First-principles data

At the r2SCAN molecular dynamics level, a recoil event initiated on the arsenic sublattice of ordered In0.5Ga0.5As (single 11.9 eV PKA trajectory in CuAu-ordered zinc blende, 144-atom cell, T = 0 K, struck atom bonded to 2 Ga and 2 In, kick [0.53 -1 -0.79] at 57° from the nearest bond, line passing 1.5 Å from the In atom 4.7 Å ahead) shows a t(E_pot,max) of 158.4 fs, a distance between the recoiling atom and its original site at the time of maximum PE of 4.54 Å, a minimum As–As distance reached in the cell of 2.14 Å, a d_min(As–Ga) reached in the cell of 2.25 Å, a d_min(As–In) reached in the cell of 2.28 Å and a minimum Ga–Ga distance reached in the cell of 3.54 Å. At the r2SCAN molecular dynamics level, a recoil event initiated on the carbon sublattice of silicon carbide (SiC) (P6_3mc) (4H, one of the inequivalent sites, 4 bonds to Si, 192-atom cell, T = 0 K, recoil ~3° off [000-1], 3° off the vector to a bonded neighbor, impact parameter b = 0.1 Å for Si lying 1.9 Å ahead, E_PKA = 97.2 eV, single run) shows a t(E_pot,max) of 66.1 fs, a distance between the recoiling atom and its original site at the time of maximum PE of 3.66 Å, a minimum C–C distance reached in the cell of 1.12 Å, a d_min(C–Si) reached in the cell of 0.82 Å and a minimum Si–Si distance reached in the cell of 1.70 Å.